First-principles data

We ran r2SCAN on tetragonal ScHfRuAl (space group P4mm, #99) and found that its states at the Fermi level is 0.33 per eV per atom. We ran r2SCAN on orthorhombic CaZrNi10 (space group Pmmm, #47) and found that its states at the Fermi level is 0.75 per eV per atom.